Computed values

Calculations on ZnCdBe2Se4 in P3m1, trigonal with PBEsol yield a bulk elastic modulus of 65 GPa.